Computed values

polar orthorhombic ZrO2 (space group Pca2_1) with 12.5% of the cations replaced by La and 6.25% by Mo, stress-free, Zr26La4Mo2O64 SQS supercell, one configuration
functional: r²SCAN
remark: not checked against measurements
lattice constant a: 5.383 Å
lattice constant b: 5.157 Å
lattice constant c: 5.174 Å